Simulation summary

step Ru(p-cymene)(C6H8)* → Ru(cyclo-C(CH(CH₃)₂)CHCHC(CH₂)CHCH)(C6H8)* + H* on Ru(0001) + 5.7 CO/nm², 1.59 nm² cell, chd: 1,3-cyclohexadiene, cymene: p-cymene
functional: RPBE//rev-vdW-DF2
energy of the transition state less that on the clean surface, both relative to the gas: 1.16 eV

reaction Mo(C6H6)2* + O* → Mo(cyclo[CCHCHCHCHCH])(C6H6)* + OH* on Mo(321) precovered with 10.8 O per nm², supercell area of 1.67 nm²
functional: r2SCAN+rVV10//rev-vdW-DF2
remark: the same calculation in rev-vdW-DF2 missed its lab check on clean surfaces' barriers; the barrier may be too high, as the path starts above the reactants' lowest state; it binds differently on the clean surface; the clean surface's cell may differ in width
energy of the transition state less that on the clean surface, both relative to the gas: 5.63 eV

CH₃CH₂I(ads) → C₂H₅(ads) + I(ads) on Me-amd-precovered (2.5 nm⁻²) Rh(111), 1.57 nm² cell, Me-amd: N,N'-dimethylacetamidinate
functional: RPBE//rev-vdW-DF2
remark: the clean surface's cell may differ in width
energy of the transition state less that on the clean surface, both relative to the gas: 1.09 eV

elementary step HCOOH* → HCO* + OH* over Ir(111) at an (EtCp) precoverage of 1.9 per nm², supercell area of 1.61 nm²
functional: RPBE//rev-vdW-DF2
remark: it binds differently on the clean surface; the clean surface's cell may differ in width
energy of the transition state less that on the clean surface, both relative to the gas: 0.19 eV